Within DFT (r2SCAN), a configurationally random alloy of Fe0.25Au0.75 in Im-3m, No. 229 (remark: The cell didn't keep the structure that is given, since it was strained by 20%, so its values are those of a distorted form) is found to have a mean sizes of spin moments in atomic spheres (Fe) of 3.21 μB. Within DFT (r2SCAN), a configurationally random alloy of Co2Mn0.75Nb0.25Ga in Fm-3m, No. 225 is found to have a mean sizes of spin moments in atomic spheres (Co) of 0.87 μB, a mean sizes of spin moments in atomic spheres (Mn) of 3.12 μB, a mean sizes of spin moments in atomic spheres (Nb) of 0.24 μB and a mean sizes of spin moments in atomic spheres (Ga) of 0.06 μB. A configurationally random alloy of LaRh0.5Ti0.5O3 in Pnma, No. 62 was studied in r2SCAN+U, where its mean sizes of spin moments in atomic spheres (Rh) equals 0.66 μB. A random alloy of Cu2Hg0.5Mn0.5GeS4 in Pmn21 was studied in DFT (r2SCAN), where its mean sizes of spin moments in atomic spheres (Mn) equals 4.18 μB.